Formula; System; Method; Remark; Energy of the substitutional Co above the most stable state of Co there [eV]; Energy of the pair of substitutional Co and a vacancy on Cu sites above the most stable state of Co there [eV]
Co diffusion along the coincidence interface of Cu(111) with Ta-terminated trigonal Ta2N(0001); matched at 13:9 surface cells, rotated by 13.9°, Ta2N strained by -1.2% and -1.2%; r2SCAN; "this method missed its lab check; an idealized interface"; 0.00; 0.21
Co transport along the coincidence interface of Cu(111) with TaN(0001) of WC type, N-terminated; surface cell ratio 4:3, misorientation 30°, ε1 = -0.6% and ε2 = -0.6% in TaN; PBEsol; "the same calculation in r2SCAN missed its lab check; an idealized interface"; 0.00; 0.53